Calculations on HfTiMo₂N₂ in No. 6 with LDA yield a ΔE_f of -1.32 eV per atom.

Calculations on YScTa₂O₈ in No. 82 (in the unit cell of YLuTa₂O₈) with HSE06 yield a calculated direct band gap of 5.715 eV.